First-principles data

- S at the Σ13 (510)[001] symmetric tilt grain boundary in bcc Mo, one solute atom per 0.76 nm²: RPBE (remark: only its sign in r2SCAN was checked against measurements) solute-induced change in the work of separation per solute atom in the Rice-Wang model, solute staying where cleavage leaves it (negative = embrittling) -1.86 eV
- W at the Σ5 (210)[001] symmetric tilt grain boundary in fcc Cu, one solute atom per 0.86 nm²: r2SCAN (remark: only its sign was checked against measurements) solute-induced change in the work of separation per solute atom in the Rice-Wang model, solute staying where cleavage leaves it (negative = embrittling) 1.60 eV, change in the Griffith work of interfacial separation due to the solute (solute left at the site where cleavage finds it) 0.30 J m-2
- Cl at the (11-22)[1-100] symmetric tilt grain boundary in hcp Ru, one solute atom per 0.95 nm²: r2SCAN (remark: only its sign was checked against measurements; the host has moments that may be an artifact) change in Griffith work of interfacial separation per solute atom (Rice-Wang, negative if embrittling), solute at the energetically preferred site on either fracture surface -5.75 eV, change in the Griffith work of interfacial separation due to the solute (most stable site on either fracture surface) -0.97 J m-2